First-principles data

Crystal, Symmetry, System, Theory, Result
Fe6InGe, P4/mmm, -, r²SCAN, atomic volume 13.0 Å³ per atom
ilmenite lithium niobate, -, "[1-100], [0001] shear strain component = +1.8%", PBEsol+DMFT, max. long-lived d moment (PM state) 0.038 μ_B; highest instantaneous on-site magnetic moment of the d electrons 1.365 μ_B